DFT results

tetragonal Ni11CdO16 in No. 115 | r²SCAN | max. atomic spin moment ms: 1.780 μB
ErNi4In in F-43m | GGA-PBEsol | max. atomic spin moment ms: 2.597 μB
tetragonal GdOs4B4 in No. 86 | PBE+U | max. atomic spin moment ms: 6.880 μB
monoclinic SbFeO2F2 in No. 15, 4 GPa | GGA-PBEsol (remark: doubtful: the result may have an error that comes from the set-up or the analysis) | max. atomic spin moment ms: 3.679 μB
cubic KVH3 in No. 221 | HSE | max. atomic spin moment ms: 2.677 μB
tetragonal Ba2VNbO6 in No. 123, -1.5% uniaxial deformation along [001] | MS2 (remark: doubtful) | max. atomic spin moment ms: 1.583 μB
tetragonal Ca2Mn2N in No. 123, under biaxial strain of +1% in the (001) plane | GGA-PBEsol (remark: doubtful: differences from other cells or methods may come from unequal k-meshes, smearings or other settings) | max. atomic spin moment ms: 3.881 μB
tetragonal Cr3Ni9O16 in No. 115 | PBE+U | max. atomic spin moment ms: 2.040 μB